Calculated properties

With ωB97M-V//r²SCAN+rVV10, we obtain for the reaction MoOF4 → MoOF3* + F* at a full inhibitor layer of acetic acid (bound by AcOH + OH* → C2H3O2* + H2O; 3.4 per nm²) on a-SiO$_{2}$ (4.1 OH/nm²) (1.45 nm² supercell) (remark: not checked against measurements; one patch of a glass that a learned potential made; the slab has a lower form) an E$_{TS}$ relative to the separated reactants of 0.52 eV, an activation barrier from the adsorbed state of 1.62 eV, an increase in TS energy caused by the inhibitor, relative to the uninhibited surface, each at its best site of 0.75 eV and an energy change of reaction from isolated reactants to adsorbed products of 0.41 eV. With r²SCAN+rVV10, we obtain for the reaction O-[C3H9Si]* + HfCp(NMe2)3 → O-Hf(C5H5)(NMe2)2* + [C3H9Si]NMe2 (HfCp(NMe2)3 = (cyclopentadienyl)tris(dimethylamido)hafnium) at a full inhibitor layer of (dimethylamino)trimethylsilane (bound by SiMe3(NMe2) + H* → SiC3H9* + C2H7N; 2.5 per nm²), less one molecule per cell, on amorphous HfO2 with 6.7 OH per nm² (1.19 nm² cell) (remark: not checked against measurements; from a constrained structure, not a true saddle; one patch of a glass that a learned potential made; the true top may be higher) an E$_{TS}$ relative to the separated reactants of 0.77 eV and an activation barrier from the adsorbed state of 1.90 eV. With optB88-vdW//r²SCAN+rVV10, we obtain for the reaction Ru(tmm)(CO)3 → Ru(tmm)(CO)2* + CO* (Ru(tmm)(CO)3 = tricarbonyl(trimethylenemethane)ruthenium) at a full inhibitor layer of methanethiol (bound by MeSH → CH3S* + ½ H2; 6.3 per nm²) on bare (0001) face of ruthenium (1.57 nm² supercell) (remark: not checked against measurements; from a constrained structure, not a true saddle; the inhibitors move aside, over an unknown barrier; the top may be a constrained point on the way into the layer) an E$_{TS}$ relative to the separated reactants of 1.64 eV and an increase in TS energy caused by the inhibitor, relative to the uninhibited surface, each at its best site of 4.79 eV. With ωB97M-V//r²SCAN+rVV10, we obtain for the reaction [C4H7O2]* + HfCl4 → Cl* + [C4H7O2]HfCl3 at a full inhibitor layer of butanoic acid (bound by nPrCOOH + NH2* → C4H7O2* + NH3; 4.3 per nm²) on amorphous Si$_{3}$N$_{4}$ with 4.3 NH$_{2}$ and 4.3 NH per 100 Å² of surface (1.16 nm² supercell) (remark: not checked against measurements; a higher saddle may lie on the way; an unconfirmed saddle; its edge-sharing tetrahedra may be unusually reactive; one patch of a glass that a learned potential made; the slab has a lower form) an E$_{TS}$ relative to the separated reactants of 1.57 eV and an activation barrier from the adsorbed state of 2.99 eV. Calculations on the reaction MoCl5 → MoCl4* + Cl* at a full inhibitor layer of 1,2-ethanedithiol (bound by ethanedithiol → C2H4* + 2 S* + H2; 2.0 per nm²) on bare W(110) (1.48 nm² cell) with optB88-vdW//r²SCAN+rVV10 (remark: not checked against measurements; from a constrained structure, not a true saddle; the inhibitors move aside, over an unknown barrier) yield an E$_{TS}$ relative to the separated reactants of -1.70 eV and an increase in TS energy caused by the inhibitor, relative to the uninhibited surface, each at its best site of 4.29 eV. With optB88-vdW//r²SCAN+rVV10, we obtain for the reaction O-[C3H9Si]* + MoO2Cl2 → O-MoO2Cl* + [C3H9Si]Cl at a full inhibitor layer of chlorotrimethylsilane (bound by SiMe3Cl + H* → SiC3H9* + HCl; 2.7 per nm²), less one molecule per cell, on a-Al$_{2}$O$_{3}$ (7.2 OH/nm²) (1.11 nm² supercell) (remark: not checked against measurements; one patch of a glass that a learned potential made; the slab has a lower form) an E$_{TS}$ relative to the separated reactants of 0.11 eV, an activation barrier from the adsorbed state of 1.28 eV, an energy change of reaction from isolated reactants to adsorbed products of -0.73 eV and a net reaction energy with reactants and products at infinite separation of -0.06 eV.